Calculations on a nearest-neighbor $\mathrm{Zn_{Ga}}$–$\mathrm{Be_{Ga}}$ pair in monoclinic Ga$_2$O$_3$ (net charge -1, Ga site (CN = 4) + Ga site (CN = 6), symmetry C1) with RPBE at r²SCAN's lattice yield an interatomic distance d_Be–O from the defect Be, averaged over 2 adjacent O atoms of 1.641 angstrom.